Computed values

Ca4Cu3TiO9 (Ima2) / r2SCAN+U / maximum atomic magnetic moment μ_max 0.57 Bohr magnetons / volume magnetization μ_0M 0.00 T / magnetic energy difference ΔE = E_other − E_FM (lowest-energy other order) -161 meV per magnetic atom
Sr4S3 (P4/mmm) / r2SCAN meta-GGA (remark: the magnetic order is undecided) / net magnetic moment μ 0.0 μB per atom
SrScO2 (P4/mmm) / r2SCAN meta-GGA / calculated band gap E_g 0.0 eV
BaBeB4O8 (P6_3mc) / r2SCAN meta-GGA / net magnetic moment μ 0.0 μB per atom
CuNi2CrO6 (I4_1/amd) / r2SCAN+U / formation enthalpy -1.2 eV/atom
TiW8Mn (R-3m) / r2SCAN meta-GGA / net magnetic moment μ 0.0 μB per atom
vanadium phosphide (VP) (I4_1md) / r2SCAN meta-GGA / shear modulus μ 120 GPa / Young's modulus of elasticity 296 GPa
MgIn2Te4 (I-42m) / r2SCAN+rVV10 / shear modulus μ 15 GPa / Young's modulus of elasticity 37 GPa